Simulation summary

- Q³ α-cristobalite SiO₂(101) surface (4.9 SiOH nm⁻²), band of the symmetric C-H stretch of CH3 bonded to C (6 modes per cell) at the reacting site after the step O-H* + Hf(OiPr)4 → O-Hf(OiPr)3* + iPrOH, 1.6 nm² surface cell: r²SCAN+rVV10 (remark: not checked against measurements; the product may have lower forms) infrared intensity per cell for polarization perpendicular to the surface 26 km/mol